r2SCAN+rVV10 with HSE06 band edges run on CuAu(101) on a TeO₂(100) substrate finished: electron barrier = 1.95 eV
r2SCAN+rVV10 run on tetragonal Y₂BiO₂(101) on orthorhombic SrSi₆N₈(010) finished: shortest distance across = 1.67 Å, interface dipole = -2.77 eV
r2SCAN+rVV10 with HSE06 band edges run on film of hexagonal HfB₂(10-11) on paraelectric BaAl₂O₄(0001) (remark: this method failed a lab check: a barrier's change between two metals on one substrate) finished: electron barrier = 1.93 eV, hole barrier = 3.71 eV
an estimate of the branch point (r2SCAN+rVV10) run on α-GaO(OH) finished: height of the branch point above the valence-band top = 3.81 eV